First-principles data

r²SCAN run on wolfram (Pm-3n, no. 223), P at a vacancy trap site, lowest-energy W site, P coordinated by 10 W finished: Bader charge of P = -0.88 e, Bader volume of P = 15.4 Å³
r²SCAN run on trinickel aluminide (Pm-3m, no. 221), phosphorus interstitial defect, lowest-energy site, P coordinated by 6 Ni (remark: run without spin, though r2SCAN would give the crystal moments) finished: Bader charge of P = -0.11 e, Bader volume of P = 10.7 Å³
r²SCAN run on zinc-blende GaP (F-43m), N on P's site next to Si on Ga's site, charge -1 finished: Bader charge of P (mean over 2 atoms 2.6 Å from the defect's centre) = -0.90 e, Bader charge of P (one atom 2.7 Å from the defect's centre) = -0.75 e, Bader charge of Ga (mean over 2 atoms 2.8 Å from the defect's centre) = 1.01 e, Bader charge of Ga (one atom 2.9 Å from the defect's centre) = 0.64 e, Bader charge of Ga (mean over 4 atoms 4.0 Å from the defect's centre) = 0.78 e, Bader charge of P (mean over 2 atoms 4.1 Å from the defect's centre) = -0.80 e